Computed values

TlGa3Ge4Te4 in Cm, sheet, 1 layer by PBE+D3(BJ) (remark: doubtful) -> conduction band minimum below the vacuum level 4.40 eV
tantalum niobium oxide TaNbO5 in P21/m, (010) face, thickness t = 3.8 Å by HSE06@PBE -> ionization potential (IP) 7.93 eV
cesium indium iodide CsInI2 in P-3m1, (10-10) face, thickness t = 9.0 Å by HSE06@PBE -> calculated energy band gap 3.24 eV
tantalum niobium carbide TaNb2C3 in Immm, (001) face, thickness t = 14.3 Å by GGA-PBE -> WF 3.83 eV